Task: estimate the r2SCAN + T-matrix result for an interstitial N atom (N_i) in 4H-SiC (4H polytype, neutral, 1 unpaired electron) (remark: not checked against measurements; leaves out scattering by the defect's spin or reorientation).
Answer: phonon-scattering resonance frequency f_res 6.5 THz

Q: What does HSE06-D3(BJ)//r2SCAN+rVV10 give for the reaction O-H* + Hf(MeCp)2Me(OMe) → O-Hf(MeCp)2Me* + MeOH (first ligand exchange) on SiO2(101) surface (α-cristobalite) bearing 4.9 OH/nm² as single silanols (lateral cell area of 1.63 nm²) (remark: not checked against measurements)?
A: The adsorption energy before reaction, E(adsorbed) − E(separated) is -1.21 eV, the reaction energy with both reactants and products at infinite separation is -0.89 eV, the ΔE_rxn from the separated reactants to the separated products, at the most favourable site found is -1.01 eV, the reaction energy to the adsorbed product state, referenced to the separated reactants, before desorption is -1.58 eV and the product desorption energy is 0.70 eV.

Q: What does PBEsol give for polar orthorhombic (Pca21) HfO2 with Al on 3.12% of the cation sites and Ta on 3.12% of the cation sites (stress-free, one quasi-random Hf30AlTaO64 cell)?
A: The mean static relative permittivity at constant strain is 22.8, the ε_11^S (static, a = long axis) is 20.1, the ε_22(0), electronic plus ionic, at fixed strain is 25.2 and the polar-axis (c) static dielectric constant, strain-clamped is 23.1.

Task: estimate the scalar-relativistic MP2 result for a free pair of neutral silicon and argon atoms (lowest-energy electronic solution found, head-on encounter, energy as E_CM) (remark: not checked against measurements).
Answer: distance of closest approach at 1000 eV 0.4273 Å and distance of closest approach at 3000 eV 0.262 Å

Q: What does ωB97M-V/SMD//B3LYP-D4 with no outer waters give for the aqueous conversion of [Ni(C4H5NO4)(H2O)3] (octahedral, triplet, ligand bound by 1 amine N and 2 carboxyl O) to [Ni(C4H5NO4)(H2O)4] (octahedral, triplet, ligand bound by 1 amine N and 1 carboxyl O) (balanced by liquid water; ligand, in any protonation state: L-aspartate) (remark: not checked against measurements)?
A: The standard Gibbs free energy change at 25 °C is 25.0 kJ/mol.

Task: estimate the PBEsol on r2SCAN+rVV10 geometries result for the 180° domain wall on (10-10) in wurtzite Al0.833Mg0.083Hf0.083N (the zigzag inversion boundary IDB*, one random arrangement of 216 sites) (remark: not checked against measurements).
Answer: domain wall energy 206 mJ/m²

Task: estimate the r2SCAN result for face-centred cubic iridium with a clean, flat (111) surface (in-plane cell area 102 Å²).
Answer: relative change of the spacing between the first and second atomic layers on relaxation -2.2 %

Q: What does r2SCAN give for an interstitial As atom (As_i) in cubic Sc2O3?
A: The net atomic charge of As from Bader analysis, defect charge state +5 is 2.71 e, the net atomic charge of As from Bader analysis, defect charge state +3 is 1.83 e and the net atomic charge of As from Bader analysis, defect charge state +1 is 0.63 e.

Task: estimate the HISS result for F on O's site in amorphous InGaZnO4 of low density (5.24 g/cm³) (at an O site originally bonded to Zn at 1.86 Å, Zn at 1.89 Å, In at 2.05 Å, Fermi level at the conduction band minimum, against ½F2 and ½O2) (remark: a learned potential made the glass; not checked against measurements; one site in one model; includes a lasting rearrangement of the glass).
Answer: energy of formation for charge state -1 0.31 eV

Task: estimate the PBEsol ΔSCF on HSE06 geometries result for the mean line of the regular Si atoms inside the amorphous SiO2 on the channel's upper face in a stack of HfO2/SiO2 on strained Si0.75Ge0.25(001) with the in-plane lattice constant of Si (remark: one small model of the interface; the alloy is an ordered stand-in; includes this model's interface dipole).
Answer: Si 2p XPS binding energy from the valence-band edge of Si0.75Ge0.25, calibrated with one measured peak 103.27 eV

Task: estimate the r2SCAN with HSE06 band edges result for a Si substitutional on N (SiN) in Ta3N5 (tantalum nitride) (Cmcm, orthorhombic) (Wyckoff position 8f, coordinated by 4 Ta at 2.12 Å on average, μ_Si − μ_Si(element) = -1.62 eV and μ_N − μ_N(element) = -1.02 eV) (remark: a lower state may be missing; not checked against measurements).
Answer: defect formation energy ΔH_D,q (q = +5, E_F = E_V) -4.48 eV and defect formation energy ΔH_D,q (q = +3, E_F = E_V) -0.74 eV

Task: estimate the harmonic transition-state theory on r2SCAN+rVV10//rev-vdW-DF2 result for the reaction SiHCH3* → CH3* + SiH* on Cu(111) (remark: the same calculation in rev-vdW-DF2 missed its lab check on barriers).
Answer: base-10 logarithm of the forward reaction rate constant in s⁻¹ at 200 °C -0.3, base-10 logarithm of the forward reaction rate constant in s⁻¹ at 300 °C 2.0, base-10 logarithm of the forward reaction rate constant in s⁻¹ at 400 °C 3.6 and common logarithm of the rate constant of the back reaction in s⁻¹ per site, at 300 °C and unit coverages 8.5